Calculated properties

Compound, Space group, System, Method, Density of states within about 0.2 eV of the Fermi energy [states/eV per atom]
HfZr2STe5, No. 8, under biaxial strain of -0.5% in the (001) plane, LDA, 0.243